Hf3Co8Cu in R3m, no. 160, u: 6.9, double counting: fixed, bands: pbesol, kelvin: 600 by PBEsol+DMFT at 600 K with U = 6.9 eV and a fixed double counting (remark: with mostly assumed scattering) => DMFT-calculated S²/ρ in the PM phase at 600 K 4.8 μW/(cm K²), electronic contribution to the thermal conductivity of the paramagnetic phase at 600 K (DMFT) 15.7 W/(m·K)
Fe8Rh in I4/mmm, no. 139 by r2SCAN+DMFT at 600 K with a fixed double counting => DMFT-calculated S²/ρ in the PM phase at 600 K 0.0 μW/(cm K²)
RuSb2O6 in P42/mnm, no. 136, double counting: fixed, bands: r2scan, kelvin: 600 by r2SCAN+DMFT at 600 K with a fixed double counting (remark: with mostly assumed scattering) => DMFT-calculated S²/ρ in the PM phase at 600 K 37.5 μW/(cm K²), electronic contribution to the thermal conductivity of the paramagnetic phase at 600 K (DMFT) 4.7 W/(m·K)
Sc5ZrCo4 in P4/mmm, no. 123 by r2SCAN+DMFT at 600 K with a fixed double counting (remark: with mostly assumed scattering) => DMFT-calculated S²/ρ in the PM phase at 600 K 0.0 μW/(cm K²), electronic contribution to the thermal conductivity of the paramagnetic phase at 600 K (DMFT) 31.8 W/(m·K)
CuRuO4 in Cmmm, double counting: following, bands: r2scan, kelvin: 600 by r2SCAN+DMFT at 600 K (remark: with mostly assumed scattering) => DMFT-calculated S²/ρ in the PM phase at 600 K 0.1 μW/(cm K²), electronic contribution to the thermal conductivity of the paramagnetic phase at 600 K (DMFT) 18.2 W/(m·K)